GaGeSe [No. 166]
functional: HSE06 with spin-orbit coupling
signed inversion gap at the HSE06 level (positive if normal, negative if inverted): 0.76 eV
HSE06+SOC band gap: 0.76 eV
HSE06 topologically non-trivial gap: 0.00 eV

Ni4LiSi [No. 65], element: Ni
functional: a learned potential, harmonic, on a structure that the potential relaxed and DFT didn't
lowest zone-center optical phonon frequency (MLIP, imaginary shown as negative): 172 cm⁻¹
highest Γ-point phonon frequency without LO-TO splitting (machine-learning potential): 548 cm⁻¹
lowest vibrational wavenumber among modes that double the unit cell (machine-learned force field, negative when imaginary): 94 cm⁻¹
MLIP minimum phonon frequency ω_min (negative if imaginary, otherwise 0): 0 cm⁻¹
highest phonon frequency from a machine-learned interatomic potential: 550 cm⁻¹
MLIP-predicted mean phonon wavenumber: 264 cm⁻¹

La4Ba3O9 [No. 146]
functional: r2SCAN meta-GGA
mean atomic volume: 20 Å³/atom

SrZn4Ge2 [Cmmm], (131) surface
functional: r2SCAN meta-GGA
work function: 4.0 eV

GaZr3O [No. 63]
functional: r2SCAN, for the best-conducting or the mean polarisation
remark: above a zero of ε1 at 1.61 eV that is too damped to count
lowest plasmon energy for the most conductive or the average polarisation: 7.09 eV

coesite (SiO2)
functional: r2SCAN+rVV10
shear elastic modulus: 62 GPa
Young's modulus: 156 GPa
measured: shear modulus = 61.6 GPa (coesite, 298 K, isotropic aggregate), Young's modulus = 157.06 GPa (coesite, 298 K, isotropic aggregate average from single-crystal elastic constants)

orthorhombic CrSmO3(1 0 0) slab
functional: r2SCAN+U
surface energy σ: 1.7 J/m^2

Pd4GaSn [Pnma]
functional: r2SCAN meta-GGA
shear elastic modulus: 25 GPa
Young's modulus: 69 GPa